Simulation summary

ordered Mg0.25Cd0.75Te (space group P-43m) was studied in HLE17, where its effective mass of electrons equals 0.15 m_e. Within r2SCAN meta-GGA, Ba2AuS2Br (space group R-3m) is found to have an effective mass of electrons of 0.72 m_e.